Calculated properties

Task: estimate the r2SCAN result for an O atom (neighbours Ga at 1.79 Å (which has 3 O), Zn at 2.06 Å (4 O), In at 2.15 Å (6 O); 2.83 Å from the defect) at an O vacancy (charge +1; the missing O was bonded to 1 In, 1 Ga and 2 Zn; nearest metals Ga at 1.7 Å, In at 2.4 Å, Zn at 2.4 Å, Zn at 2.9 Å and Zn at 3.4 Å) in InGaZnO4 (amorphous, quench rate = 270 K/ps) (remark: a learned potential made the glass; the structure isn't a minimum in HSE06; this form is never the stable one in HSE06).
Answer: net s spin on the atom (in its PAW sphere) 0.005 electrons and net p spin on the atom (in its PAW sphere) 0.072 electrons